Computed values

crystal  space group  system  measured  functional  calculated band gap [eV]
KLaTiRuO6  P4mm  1 + 1 superlattice  -  DFT-HSE06  0.00
Ga2SeS  -  sheet, two layers, parallel, S over Se  -  DFT (LDA)  1.90
Mg2ZnCdTe4  P-4m2  3 + 3 superlattice  -  DFT-PBEsol  1.44
Zn2SeTe  Pmn2_1  -  ZnSe0.5Te0.5 (alloy, F-43m): band gap 2.12 eV  SCAN  1.29
GaS  -  atomically thin sheet, two layers, turned 180°, S over a hollow  -  PBE+D3(BJ)  2.09
Ni2PAs  P-6m2  -  -  DFT-PBE  0.00
WMoP2Sb2  Cm  -  -  LDA+SOC  0.00
TiZrSi  Cmcm  -  -  LDA (VWN)  0.00
ScSbSeTe2  -  atomically thin sheet, two layers, turned 180°, Se over a deeper Te  -  WC  0.32
BaAl2Ga2  I4/mmm  1 + 1 superlattice  -  r²SCAN+rVV10  0.00
Cs2WBr3Cl3  R-3m  2 + 2 superlattice  -  DFT-PBEsol  0.00
TaNbN2  Imm2  1 + 1 superlattice  -  DFT (LDA)  0.37